Computed values

SnGe4SiN8 (I-4) by r2SCAN => elastic Debye temperature 614.6 K
InAl4P4Sb (Imm2, No. 44), constrained to the InAl4P4As lattice by r2SCAN => elastic Debye temperature 408.1 K
BaVO3 (P2_1/m, No. 11), constrained to the SrVO3 lattice by PBEsol => elastic Debye temperature 254.3 K
HfPo (P6_3/mmc, No. 194) by r2SCAN => elastic Debye temperature 239.5 K
Ca2BiSbO6 (C2/m, No. 12) by PBEsol => elastic Debye temperature 407.5 K
Co3PtGe4 (C2/m), on the lattice of Co3NiGe4 by r2SCAN => elastic Debye temperature 412.4 K
RaMgSbH (P3m1, No. 156), constrained to the RaMgAsH lattice by r2SCAN => elastic Debye temperature 251.7 K
KTlBr2 (R-3m, No. 166) by PBEsol => elastic Debye temperature 129.1 K
Ag2Al2S3Te (C2, No. 5) by PBEsol => elastic Debye temperature 242.2 K
YRu2Hg3 (P6/mmm), on the lattice of YRu2Zn3 by PBEsol => elastic Debye temperature 325.1 K
GaAlAsSb (Pmc2_1, No. 26) by PET-OMat-S (machine-learned potential) => elastic Debye temperature 292.9 K
NiAs-type titanium monosulfide by PBEsol => elastic Debye temperature 645.9 K
Ti3SnN (Cmcm, No. 63) by PBEsol => elastic Debye temperature 461.8 K
IrAgS4 (P2/m, No. 10) by r2SCAN => elastic Debye temperature 331.3 K
Sr2PdAg (Fm-3m, No. 225) by MACE-MPA-0 (machine-learned potential) => elastic Debye temperature 171.9 K
Ta11Mo (Immm) by PBEsol => elastic Debye temperature 264.8 K
Y2S2Se (Immm, No. 71) by PBEsol => elastic Debye temperature 284.9 K
PtCu3Al (Imm2, No. 44) by r2SCAN => elastic Debye temperature 344.4 K
CsRbAgBi (P2_1/m, No. 11) by PBEsol => elastic Debye temperature 103.5 K
YTiCu6 (Pmm2) by PBEsol => elastic Debye temperature 313.9 K
MgCd2Te3 (Imm2, No. 44) by PBEsol => elastic Debye temperature 164.8 K
Ti4B2SnPb (P2/m, No. 10) by HSE06 => elastic Debye temperature 431.2 K
MnFeSi2 (P4/mmm, No. 123) by r2SCAN => elastic Debye temperature 685.7 K
AlBSb2 (R3m) by r2SCAN => elastic Debye temperature 344.9 K
HfNb4 (C2/m, No. 12) by PBEsol => elastic Debye temperature 236.7 K
hafnium germanate (HfGeO4) (I-4m2, No. 119) by AM05 => elastic Debye temperature 428.1 K
MnMoP2 (P6_3/mmc, No. 194) by PBEsol => elastic Debye temperature 618.5 K
Sc3CP (Cmcm, No. 63) by PBEsol => elastic Debye temperature 576.9 K
Al8P7As (Fmm2, No. 42) by PET-OMAD-S+D3(BJ) (machine-learned potential) => elastic Debye temperature 485.8 K
TcPt3O6 (Cmmm) by PBEsol => elastic Debye temperature 318.8 K
Pt16BiAs (C2/m, No. 12) by r2SCAN => elastic Debye temperature 199.7 K
RaMgAsH (P3m1, No. 156) by r2SCAN => elastic Debye temperature 250.6 K